Ti3SnO8 [P2]
functional: r²SCAN
percentage lattice strain Δa/a at 1% volume dilatation: 0.30
percent change in lattice parameter b per 1% change in volume: 0.42
percentage change in lattice constant c for a volume change of 1%: 0.28